When the band of the rock of BH2 bonded to two Ge (mixed with the twist of BH2 bonded to two Ge; one mode per cell) at the reacting site after the step B2H6(g) → BH3* + BH3(g) (at the two atoms of one dimer (bare Ge and bare Ge)) on otherwise H-covered Si(001)-2×1, with its top layer of Ge (2.4 nm² surface cell) is calculated with r²SCAN+rVV10 (remark: the product may have lower forms), the harmonic wavenumber is 616 cm-1 and the harmonic wavenumber with D in place of H is 476 cm-1.